DFT results

compound	space group	system	method	remark	total magnetic moment per atom [μ_B/atom]
scheelite-type USiO4	-	-	MVS	-	0.33
(110)-oriented Cu8Fe surface	I4/mmm	10.7 Å slab	HSE12	not the ground state	0.37